Calculated properties

According to SCAN, orthorhombic Cs2As3 (Fmmm) has a formation energy per atom of -0.6 eV per atom. At the r2SCAN level, hexagonal niobium(III) nitride (NbN) (P-62m) shows a formation energy per atom of -1.3 eV per atom. As measured, NbN (phase not stated) has a formation enthalpy of -56.2 kcal/mol (298 K). At the r2SCAN level, trigonal Ag11Mg11Fe3AlO3F39 (P3) shows a formation energy per atom of -2.7 eV per atom. At the r2SCAN level, tetragonal AcFe2Ge2 (I4/mmm) shows a formation energy per atom of -0.4 eV per atom. At the r2SCAN level, trigonal VRhGa2 (P-3m1) shows a formation energy per atom of -0.4 eV per atom. At the r2SCAN level, Ba2WS5 (P21/c) shows a formation energy per atom of -1.5 eV per atom. According to r2SCAN+U, spinel Cu2GeO4 has a formation energy per atom of -1.3 eV per atom. At the PBE0 level, orthorhombic Rb2LaF5 (Pnma) shows a formation energy per atom of -3.6 eV per atom. At the r2SCAN level, tetragonal SrSc4Pd5 (P4/mmm) shows a formation energy per atom of -0.8 eV per atom. At the r2SCAN level, cubic V6CoP (Pm-3) shows a formation energy per atom of -0.4 eV per atom. According to r2SCAN, Sc4Co2Pd5Sn4 (P-42m) has a formation energy per atom of -0.7 eV per atom. At the r2SCAN level, cubic RbK3Na2Al2H12 (Pn-3m) shows a formation energy per atom of -0.3 eV per atom. At the r2SCAN+U level, monoclinic FePtInO5 (Cc) shows a formation energy per atom of -1.3 eV per atom. According to r2SCAN, trigonal Mn2Te3 (P-31c) has a formation energy per atom of -0.5 eV per atom. According to r2SCAN, rhombohedral TaV2C2 (R-3m) has a formation energy per atom of -0.6 eV per atom. At the r2SCAN level, orthorhombic LaNiMn2N3 (Cmcm) shows a formation energy per atom of -0.8 eV per atom.